We ran r2SCAN meta-GGA on YbNi4Cd (space group F-43m) and found that its ΔEf is -0.23 eV atom⁻¹. We ran r²SCAN+U+rVV10 on TlCdVCl6 (space group C2/c) and found that its ΔEf is -1.36 eV atom⁻¹. When TiNiPtGa (space group I-4m2) is calculated with r2SCAN meta-GGA, the ΔEf is -0.73 eV atom⁻¹. We ran r2SCAN meta-GGA on Li7P3S11 (space group P-1) and found that its ΔEf is -0.97 eV atom⁻¹. When Rb3HgF6 (space group P21/c) is calculated with r2SCAN meta-GGA, the ΔEf is -2.32 eV atom⁻¹. When Ca6AsN2I3 (space group C2/m) is calculated with r²SCAN+rVV10, the ΔEf is -1.47 eV atom⁻¹. We ran r²SCAN+U on Y2FeCrO6 (space group P21/c) and found that its ΔEf is -3.04 eV atom⁻¹. When RbPtUTe3 (space group Cmcm) is calculated with r²SCAN+rVV10, the ΔEf is -0.93 eV atom⁻¹. We ran r2SCAN meta-GGA on LaNiCu2 (space group Cmcm) and found that its ΔEf is -0.18 eV atom⁻¹. We ran r²SCAN+U on Ba2CaNpO6 (space group P21/c) and found that its ΔEf is -3.30 eV atom⁻¹. In the lab, Ba2CaNpO6 (phase not stated) shows a formation enthalpy of -3159.3 kJ/mol (298.15 K). When anatase HfO2 (space group I41/amd) is calculated with r2SCAN meta-GGA, the ΔEf is -3.77 eV atom⁻¹. Experiment gives HfO2 (phase not stated) a formation enthalpy of -271.5 kcal/mol (298 K). We ran r2SCAN meta-GGA on Na2BaNp2O7 (space group I4/mmm) and found that its ΔEf is -2.98 eV atom⁻¹. When Sc2ZrP2 (space group P4/mbm) is calculated with r2SCAN meta-GGA, the ΔEf is -1.33 eV atom⁻¹. When La2IrPdC (space group P4/mmm) is calculated with r2SCAN meta-GGA, the ΔEf is -0.66 eV atom⁻¹. We ran r2SCAN meta-GGA on Sr2PdGa3Ge4 (space group P-4m2) and found that its ΔEf is -0.44 eV atom⁻¹. We ran r2SCAN meta-GGA on La4CoPt (space group C2/c) and found that its ΔEf is -0.44 eV atom⁻¹. We ran r²SCAN+rVV10 on AlH2P3O10·2H2O (space group P2/c) and found that its ΔEf is -1.99 eV atom⁻¹. We ran r2SCAN meta-GGA on RuCuP (space group Pmn21) and found that its ΔEf is -0.38 eV atom⁻¹. When Pr6Fe13Sb (space group I4/mcm) is calculated with r2SCAN meta-GGA, the ΔEf is -0.13 eV atom⁻¹. When C22H13BrO3 (space group P-1) is calculated with r²SCAN+rVV10, the ΔEf is -0.09 eV atom⁻¹. We ran r2SCAN meta-GGA on Pd2PtCd (space group Cmmm) and found that its ΔEf is -0.29 eV atom⁻¹. We ran r²SCAN+rVV10 on Rb2MnSe3 (space group Cmcm) and found that its ΔEf is -1.05 eV atom⁻¹. We ran r2SCAN meta-GGA on CaScHfPt2 (space group I-4m2) and found that its ΔEf is -1.01 eV atom⁻¹. When Cr2Al3 (space group P4132) is calculated with r2SCAN meta-GGA, the ΔEf is -0.13 eV atom⁻¹. When Cr0.4Al0.6 (alloy) is measured, the formation enthalpy is -3.6 kcal/mol. We ran r2SCAN meta-GGA on La4Rh2Ir (space group Fdd2) and found that its ΔEf is -0.71 eV atom⁻¹. We ran r2SCAN meta-GGA on La2YSnO (space group P4/mmm) and found that its ΔEf is -1.64 eV atom⁻¹. When AgF3 (space group P6122) is calculated with r2SCAN meta-GGA, the ΔEf is -1.16 eV atom⁻¹. When C4H7InO5 (space group Cmcm) is calculated with r²SCAN+rVV10, the ΔEf is -0.84 eV atom⁻¹. We ran r2SCAN meta-GGA on AgScSe2 (space group Cm) and found that its ΔEf is -1.23 eV atom⁻¹. We ran r2SCAN meta-GGA on AgVWO6 (space group P-31c) and found that its ΔEf is -1.96 eV atom⁻¹. We ran r²SCAN+rVV10 on Rb3ZnCl6 (space group Cmc21) and found that its ΔEf is -1.79 eV atom⁻¹. We ran r2SCAN meta-GGA on In2Ga6Al (space group Cmmm) and found that its ΔEf is 0.12 eV atom⁻¹.